{"formula": "K4HfS4", "sg": "P42/nmc", "xc": "hybrid DFT (HSE06)", "calculated least direct gap [eV]": 4.27}
{"formula": "orthorhombic Na2AuAs", "sg": "Cmcm", "xc": "hybrid DFT (HSE06)", "calculated least direct gap [eV]": 0.82, "calculated band gap with spin-orbit coupling [eV]": 0.61}
{"formula": "orthorhombic ZnGeAsP", "sg": "I212121", "xc": "hybrid DFT (HSE06)", "calculated least direct gap [eV]": 1.68}
{"formula": "monoclinic LiBaBS3", "sg": "P21/c", "xc": "hybrid DFT (HSE06)", "calculated least direct gap [eV]": 3.09, "calculated band gap with spin-orbit coupling [eV]": 3.09}
{"formula": "orthorhombic ScSeI", "sg": "Pmmn", "xc": "hybrid DFT (HSE06)", "calculated least direct gap [eV]": 2.27, "calculated band gap with spin-orbit coupling [eV]": 1.95}
{"formula": "Mg3ZnS4", "sg": "P-43m", "xc": "hybrid DFT (HSE06)", "calculated least direct gap [eV]": 4.08, "density [g/cm³]": 2.51, "energy above competing phases [meV/atom]": 25}
{"formula": "M-LiTa3O8", "xc": "hybrid DFT (HSE06)", "calculated least direct gap [eV]": 5.05, "calculated band gap with spin-orbit coupling [eV]": 4.93}
{"formula": "Pb2OF2", "sg": "P42/nmc", "xc": "hybrid DFT (HSE06)", "calculated least direct gap [eV]": 4.16, "calculated band gap with spin-orbit coupling [eV]": 3.85, "density [g/cm³]": 7.83, "energy above competing phases [meV/atom]": -13, "experiment": "density 8.16 g/cm³ (single crystal, measured density)"}